Calculated properties

Compound & Space group & Case & Theory & Remark & Result \\
\hline
tetragonal Rh$_{2}$NiCr & P4/mmm, no. 123 & - & DFT-r2SCAN & - & bulk modulus 203 GPa \\
orthorhombic ordered In$_{0.5}$Al$_{0.5}$N & Pna2$_{1}$, no. 33 & - & HSEsol & - & volume 12.4 Å³ per atom \\
rhombohedral VRh$_{15}$Co$_{8}$S$_{32}$ & R-3m, no. 166 & - & DFT-r2SCAN & - & shear modulus 47 GPa; Young's modulus 123 GPa \\
rhombohedral GaInAsP & R3m, no. 160 & - & r2SCAN+rVV10 & - & mean electron effective mass 0.08 electron masses \\
monoclinic SnFe$_{5}$ & C2/m, no. 12 & - & DFT-r2SCAN & - & theoretical band gap 0.00 eV \\
orthorhombic ReW$_{2}$Ti & Immm, no. 71 & - & DFT-r2SCAN & - & formation energy -0.25 eV per atom \\
Zr3Pd4 & R-3 & (3-2-12) surface & DFT-r2SCAN & - & work function 4.03 eV \\
orthorhombic In$_{2}$IrSm & Cmcm, no. 63 & - & r2SCAN+rVV10 & - & shear modulus 35 GPa; Young's modulus 95 GPa \\
rhombohedral OsTh$_{2}$I & R-3m, no. 166 & - & r2SCAN+rVV10 & - & net magnetic moment 0.00 μB per atom \\
rhombohedral BiY$_{3}$O$_{6}$ & R-3, no. 148 & (3-1-21) slab & DFT-r2SCAN & - & surface energy 1.05 J/m² \\
cubic AuIrNb$_{6}$ & Pm-3, no. 200 & (111) slab & DFT-r2SCAN & - & surface energy 2.62 J/m² \\
triclinic WScO$_{4}$ & P-1, no. 2 & - & HSE06+D3 & - & volume 11.2 Å³ per atom \\
orthorhombic Ag$_{2}$SiTeS$_{2}$ & Imm2, no. 44 & (011) slab & r2SCAN+rVV10 & perhaps lowered by a distortion & surface energy 0.42 J/m² \\
HoCuPb & P63/mmc & - & DFT-r2SCAN & - & density 10.90 g/cm³; energy above competing phases 100 meV/atom; states at Fermi level 0.30 per eV per atom \\
arsenopyrite-type RuSbTe & P21/c & - & DFT-r2SCAN & - & shear modulus 78 GPa; Young's modulus 191 GPa \\
tetragonal Ta$_{5}$S$_{2}$ & I4/mmm, no. 139 & (001) slab & rev-vdW-DF2 & - & work function 4.18 eV \\